When Ba2NiF6 (tetragonal, I4/mmm) is measured, the ordered moment is 1.9 μB (for Ni, 4.2 K). Ba₂NiF₆ in Cmce, no. 64 was studied in HSE06, where its largest sphere-integrated Ni moment magnitude equals 1.72 μB.

Pr₂ZnMnO₆ in C2/m, no. 12 was studied in HSE06 (remark: 4f moments left out), where its largest sphere-integrated Mn moment magnitude equals 2.62 μB.

Within HSE06, C12H10CuN4O4 in P21/c is found to have a largest sphere-integrated Cu moment magnitude of 0.73 μB.

Within HSE06, K₂CrI₄ in I4/mmm, no. 139 is found to have a largest sphere-integrated Cr moment magnitude of 3.80 μB.

Sr6CrN5 in P63/mcm was studied in HSE06, where its largest sphere-integrated Cr moment magnitude equals 0.91 μB.

Within HSE06, Cu₅Cr₂O₁₀ in P-1, no. 2 is found to have a largest sphere-integrated Cu moment magnitude of 0.74 μB, a largest sphere-integrated Cr moment magnitude of 0.71 μB and a largest sphere-integrated O moment magnitude of 0.27 μB.

Within HSE06, BaMnO2 in Pnma is found to have a largest sphere-integrated Mn moment magnitude of 3.78 μB.

Within HSE06, TlNiAsBr6 in P312 is found to have a largest sphere-integrated Ni moment magnitude of 1.65 μB.

Within HSE06, Ba₃BiFe₂O₈ in P-3m1, no. 164 is found to have a largest sphere-integrated Fe moment magnitude of 3.59 μB and a largest sphere-integrated O moment magnitude of 0.22 μB.

Within HSE06, LiSr₄Mo₃O₁₂ in Im-3m, no. 229 is found to have a largest sphere-integrated Mo moment magnitude of 0.47 μB.

YFeF₆ in C2/m, no. 12 was studied in HSE06, where its largest sphere-integrated Fe moment magnitude equals 4.11 μB.

Within HSE06, ZnNiTiO₄ in Imma, no. 74 is found to have a largest sphere-integrated Ni moment magnitude of 1.69 μB.